formula  symmetry  case  method  result
Sr2ScPt4Ga3  P-4m2  -  LDA  calculated band gap 0.00 eV
Pd3Co  P63/mmc  +1.5% biaxial strain in the (0001) plane  MACE-MPA-0 (machine-learned potential)  E(ε) − E(0) 5.483 meV atom⁻¹; average in-plane stress (tensile positive) 3.859 GPa
Rh4CuAl3  No. 166  -  BLYP  density of states within about 0.2 eV of the Fermi energy 0.356 states/eV per atom
HfCu4Cd  No. 216  -  HSE06  B_0 128 GPa